Crystal	Symmetry	System	Method	Energy of formation [eV per atom]
Cr2F5	C2/m	-	r2SCAN+U	-2.8
intermetallic YMgAg	P-62m	-	DFT (PBE)	-0.3
intermetallic K2CdPb	Cmcm	-	DFT (r2SCAN)	-0.3
cobalt germanide Co7Ge	Cmmm	-	DFT (r2SCAN)	0.0
LiAlGe	F-43m	-	DFT (PBE)	-0.3
intermetallic Li3RhZn2	P4/mmm	nonmagnetic calculation	DFT (r2SCAN)	-0.2
intermetallic MoZn7	Fm-3m	-	DFT (r2SCAN)	0.0
ThTe3 (thorium tritelluride)	Cmcm	-	rev-vdW-DF2	-0.9
LiSmS2	R-3m	-	vdW-DF-cx	-1.9
sodium beryllium hydride Na3BeH5	I4/mcm	-	DFT (r2SCAN)	-0.3
cesium bismuth bromide CsBi2Br7	P-1	-	HSEsol	-1.0
Ruddlesden–Popper La4Co3O10	P21/c	-	r2SCAN+U	-2.8